r²SCAN+rVV10 run on Y2GaSb in Cmcm finished: ε1 at 633 nm = 8.1, imaginary relative permittivity (2nk) at 633 nm = 14
r²SCAN run on tetragonal GaMoNb14 in P4/mmm, #123 finished: ε1 at 633 nm = -11, imaginary relative permittivity (2nk) at 633 nm = 24
r²SCAN run on orthorhombic GaRhSr in Pnma, #62 finished: ε1 at 633 nm = -3.9, imaginary relative permittivity (2nk) at 633 nm = 18
r²SCAN run on tetragonal SnPd5Ca in P4/mmm, #123 finished: ε1 at 633 nm = -1.3, imaginary relative permittivity (2nk) at 633 nm = 21
r²SCAN run on Ti3NbPd in C2/m finished: ε1 at 633 nm = -4.9, imaginary relative permittivity (2nk) at 633 nm = 19
r²SCAN run on tetragonal Al4ZnAg3Ba2 in P-4m2, #115 finished: ε1 at 633 nm = -10, imaginary relative permittivity (2nk) at 633 nm = 15
r²SCAN run on Sc4Ir2CuZn in R-3m finished: ε1 at 633 nm = -0.44, imaginary relative permittivity (2nk) at 633 nm = 9.8
r²SCAN run on Ti4Ir3Cu in Fmmm finished: ε1 at 633 nm = 1.5, imaginary relative permittivity (2nk) at 633 nm = 18
r²SCAN run on orthorhombic RhNiCa2N2 in Pmmm, #47 finished: ε1 at 633 nm = -1.5, imaginary relative permittivity (2nk) at 633 nm = 4.9
r²SCAN run on LaScS2 in R-3m finished: ε1 at 633 nm = -4.1, imaginary relative permittivity (2nk) at 633 nm = 2.3
r²SCAN run on orthorhombic InCdZr2 in Cmmm, #65 finished: ε1 at 633 nm = 2.3, imaginary relative permittivity (2nk) at 633 nm = 14
r²SCAN run on cubic Mn2Ho in Fd-3m, #227 finished: ε1 at 633 nm = -2.6, imaginary relative permittivity (2nk) at 633 nm = 16
r²SCAN+rVV10 run on monoclinic Bi4ScLa2Ca in P2/m, #10 finished: ε1 at 633 nm = 5.3, imaginary relative permittivity (2nk) at 633 nm = 8.1
r²SCAN+rVV10 run on rhombohedral RhLa2Se in R-3m, #166 finished: ε1 at 633 nm = 8.7, imaginary relative permittivity (2nk) at 633 nm = 7.7
r²SCAN run on Zr6SnBi in Amm2 finished: ε1 at 633 nm = 1.5, imaginary relative permittivity (2nk) at 633 nm = 23
r²SCAN run on Zn5Al in Cmmm finished: ε1 at 633 nm = -32, imaginary relative permittivity (2nk) at 633 nm = 4.7
r²SCAN run on HfZrSi2 in Amm2 finished: ε1 at 633 nm = 1.3, imaginary relative permittivity (2nk) at 633 nm = 18
r²SCAN run on orthorhombic AuPr2P3 in Pnma, #62 finished: ε1 at 633 nm = 13, imaginary relative permittivity (2nk) at 633 nm = 15
r²SCAN run on A15 Nb3Pt in Pm-3n finished: ε1 at 633 nm = -4.5, imaginary relative permittivity (2nk) at 633 nm = 35
r²SCAN run on hexagonal GaHfNi2 in P63/mmc, #194 finished: ε1 at 633 nm = 2.7, imaginary relative permittivity (2nk) at 633 nm = 11
r²SCAN run on orthorhombic Ru6Ti5Sb in Immm, #71 finished: ε1 at 633 nm = 17, imaginary relative permittivity (2nk) at 633 nm = 30
r²SCAN+rVV10 run on tetragonal HfGeTe in P4/nmm, #129 finished: ε1 at 633 nm = 10, imaginary relative permittivity (2nk) at 633 nm = 7.7
r²SCAN run on tetragonal RuFeP in P4/nmm, #129 finished: ε1 at 633 nm = 9.5, imaginary relative permittivity (2nk) at 633 nm = 30
r²SCAN run on tetragonal Pt9Sc2Ge in P4/mmm, #123 finished: ε1 at 633 nm = 13, imaginary relative permittivity (2nk) at 633 nm = 29
r²SCAN run on orthorhombic NiWB2 in Pnma, #62 finished: ε1 at 633 nm = -0.49, imaginary relative permittivity (2nk) at 633 nm = 22
r²SCAN run on tetragonal Ni4Sc5Y in P4/mmm, #123 finished: ε1 at 633 nm = -2.0, imaginary relative permittivity (2nk) at 633 nm = 9.7
r²SCAN run on tetragonal Mg2SrGe2 in I4/mmm, #139 finished: ε1 at 633 nm = 6.2, imaginary relative permittivity (2nk) at 633 nm = 18
r²SCAN+rVV10 run on rhombohedral Bi6PdIr in R-3, #148 finished: ε1 at 633 nm = -17, imaginary relative permittivity (2nk) at 633 nm = 24
r²SCAN run on Rh2GeSb in P21/m finished: ε1 at 633 nm = 8.6, imaginary relative permittivity (2nk) at 633 nm = 23
r²SCAN run on monoclinic Ga3Ni2Ca4 in C2/m, #12 finished: ε1 at 633 nm = -5.6, imaginary relative permittivity (2nk) at 633 nm = 12
r²SCAN run on monoclinic Zn7Ag3 in C2/m, #12 finished: ε1 at 633 nm = -23, imaginary relative permittivity (2nk) at 633 nm = 20
r²SCAN+rVV10 run on orthorhombic BiIn2Te in Cmcm, #63 finished: ε1 at 633 nm = 3.6, imaginary relative permittivity (2nk) at 633 nm = 27